Computed values

- Ga₂STe, two-dimensional (2D) nanosheet: DFT (PBE) highest zone-centre vibration of the computed cell 301.5 cm⁻¹
- BiGe₂Sc₃Se₄Te₄ in Pmm2: MACE-MPA-0 (machine-learned potential) highest zone-centre vibration of the computed cell 195.4 cm⁻¹
- GeHf₂O₆ in C222: SevenNet-l3i5 (machine-learned potential) highest zone-centre vibration of the computed cell 965.7 cm⁻¹
- O₆SnSr₂Ti in Fm-3m: DFT (PBE) highest zone-centre vibration of the computed cell 788.8 cm⁻¹